Crystal; Symmetry; Method; Result
CaHgSi; Cmcm; r²SCAN; volume 23 Å³ per atom
alpha-La₃Al₁₁; -; r²SCAN; "shear modulus 52.1 GPa; Young's modulus 126 GPa; Poisson ratio 0.21; density 4.03 g/cm³; hydrostatic bulk modulus 73.6 GPa; universal anisotropy index 0.20"
Ca₆Co₃ScO₁₂ (calcium cobalt scandium oxide); C2; r2SCAN+U; elastic constant (C46) -0.2 GPa
C₅H₁₂BaCl₂O₁₁P₂; C2/m; r2SCAN+rVV10 shifted to the HSE06 gap; "refractive index at 589 nm (at 3° from a) 1.60; refractive index at 589 nm (along b) 1.62; refractive index at 589 nm (nearly perpendicular to the ab plane) 1.64"